Computed values

Task: estimate the ωB97M-V//ωB97X-D3(BJ) result for gaseous CH2ClBr (name: bromochloromethane).
Answer: Br(4p) character of the attached electron's orbital after anion fragmentation 98 %

Q: What does DFT (PBEsol) give for a single Co adatom on Re(0001) (remark: the same calculation in r2SCAN+rVV10 missed its lab check on metal adatoms)?
A: The adsorption energy relative to the free atom (negative = bound) is -4.901 eV.

Task: estimate the CCSD(T)//ωB97X-D3(BJ) result for the addition channel of the gas-phase WOCl<sub>4</sub> + HF reaction leading to W(OH)Cl<sub>4</sub>F (remark: not checked against measurements).
Answer: H(products) − H(reactants) at 298 K 23.8 kJ/mol

Task: estimate the r2SCAN meta-GGA result for an O atom (bonded to 2 In and 1 Zn; 3.53 Å from the defect) at an O vacancy (charge 0; the missing O was bonded to 1 Ga and 2 Zn; nearest metals Zn at 1.6 Å, Ga at 1.6 Å, Zn at 2.1 Å, Zn at 3.3 Å and Ga at 3.3 Å) in amorphous mixed oxide of indium, gallium and zinc in the atomic proportions 1:1:2 (remark: such values missed their lab check; a learned potential made the glass; includes a lasting rearrangement of the glass).
Answer: C_Q (e²qQ/h) of ¹⁷O 5.47 MHz and asymmetry parameter of the nuclear quadrupole interaction 0.47

Q: What does HSE06 ΔSCF on r²SCAN+rVV10 geometries give for a surface Ti atom (bonded to 5 O, and to Cl of the adsorbate; 0.7 Å below the adsorbate-free surface's top heavy atom) beside reacted SiH2Cl2 (split into ClH2Si (on O and Ti) and Cl (on Ti)) on pristine anatase TiO<sub>2</sub>(101) (θ = 0.86 nm⁻²) (remark: its lab check passed, but had no case like this; its calibration, in a metal, may not carry over; other products may be lower; less sure, as electrons probably drifted into a level that the hole pulls down; less sure for a transition metal in a compound)?
A: The Ti 2p3/2 BE (vs. E<sub>vac</sub> of the adsorbate-free surface, one-point calibration to experiment) is 463.82 eV.

Q: What does PBEsol ΔSCF on r²SCAN geometries give for a Hf atom (bonded to 6 O at 2.06 to 2.25 Å and 1 H at 2.15 Å; bonded to the added H; 2.7 Å into the monoclinic HfO2(010) from the electrode's outer plane) at interstitial H (1.3 Å outside the electrode's outer plane) in a stack of monoclinic-phase HfO<sub>2</sub>(010) capacitor with W(110) electrodes and 5.6 excess O atoms per nm² (remark: atoms' shifts narrowly missed their lab check; one small model of the interface; without the defect, a final state screened by an electron from the metal, up to 1 eV under the poorly screened one; a final state screened by an electron from the metal, up to 1 eV under the poorly screened one; the frozen core made Hf's shifts 21% too large in test molecules)?
A: The ΔBE (Hf 4f, same atom, with defect minus without) is 0.18 eV, the initial-state Hf 4f binding energy shift relative to the same atom in the defect-free structure is 0.19 eV and the final-state (screening) contribution to the Hf 4f binding energy shift relative to the same atom in the defect-free structure is -0.01 eV.

Task: estimate the RPBE//rev-vdW-DF2 result for the reaction H2* + Cl* → HCl* + H* on Al/Co-terminated CoAl(110) precovered with 7.7 Cl per nm² (0.91 nm² cell) (remark: not checked against measurements; it may split as it lands).
Answer: reaction energy relative to isolated adsorbed species, without coadsorbate interactions -0.01 eV

Q: What does RPBE//rev-vdW-DF2 give for IrF6 adsorbed on Ir(211) precovered with 6.4 CH3 per nm² (1.09 nm² cell) (remark: the same calculation in rev-vdW-DF2 missed its lab check on clean surfaces; an adsorbed state may be short-lived; it binds differently on the clean surface)?
A: The adsorption energy difference from the bare surface (positive if weaker) is 1.11 eV.

Q: What does r²SCAN-D4//ωB97X-D3(BJ) give for the ligand redistribution RhCl3(g) + In(CH3)3(g) → Rh(CH3)Cl2(g) + In(CH3)2Cl(g) (remark: not checked against measurements; a ground state's spin is unsure; part of the path wasn't followed, so the barrier may be higher)?
A: The activation enthalpy ΔH‡ at 298 K relative to separated reactants (singlet pathway) is -140.3 kJ/mol.

Q: What does r2SCAN meta-GGA give for O1 Zn1 (P6<sub>3</sub>mc) (wurtzite, (0001)[1-100] shear at a fixed hydrostatic pressure of 8 GPa, other stress components relaxed, stress and strain relative to the hydrostatic state)?
A: The interatomic distance of the most elongated Zn-O neighbor pair at 35% applied shear strain is 2.029 Å.

Q: What does r²SCAN+rVV10 give for the ligand transfer F* + In(CH3)3 → CH3* + InF(CH3)2, which hands CH3 to a top Al atom (originally bonded to 5 F) on α-AlF<sub>3</sub>(01-12) at the pentacoordinated surface site (1.92 nm^2 surface supercell)?
A: The Bader charge of the reacting Al atom at the transition state is 2.61 e, the Bader charge of the reacting F atom at the transition state is -0.87 e, the Bader charge of the reacting In atom at the transition state is 1.47 e and the Bader charge of the reacting C atom at the transition state is -0.69 e.

Q: What does G0W0@ωB97X-D3(BJ)//ωB97X-D3(BJ) give for gaseous SnH3(NHtBu) (name: (tert-butylamido)trihydridotin) (remark: not checked against measurements)?
A: The electron binding energy of occupied level 8, numbered downward from the highest with degenerate levels taken together is 14.0 eV, the electron binding energy of occupied level 9, numbered downward from the highest with degenerate levels taken together is 15.2 eV, the electron binding energy of occupied level 10, numbered downward from the highest with degenerate levels taken together is 15.9 eV, the electron binding energy of occupied level 11, numbered downward from the highest with degenerate levels taken together is 17.0 eV, the electron binding energy of occupied level 12, numbered downward from the highest with degenerate levels taken together is 18.4 eV and the electron binding energy of occupied level 13, numbered downward from the highest with degenerate levels taken together is 22.4 eV.